First-principles data

one F atom on freestanding graphene with a 21.8° 5-7 tilt boundary; transition-state theory on r2SCAN+rVV10 (remark: not checked against measurements; bonds of the sheet break open; the atom probably desorbs more easily than it passes; rough, by a factor of ten or more; no tunnelling); log10 of the rate of crossing the barrier through the sheet in s⁻¹ (from where it lands, 25 °C): -75.6; log10 of the prefactor for crossing the barrier through the sheet in s⁻¹ (from where it lands, 25 °C): 12.0; log10 of the rate of crossing the barrier through the sheet in s⁻¹ (from where it lands, 400 °C): -26.6; log10 of the prefactor for crossing the barrier through the sheet in s⁻¹ (from where it lands, 400 °C): 12.2